Task: estimate the PET-OMat-S (machine-learned potential) result for Mg substituting for Zn in Cu2ZnAl2 [P2/c] (1 in 6).
Answer: substitution energy 0.0 eV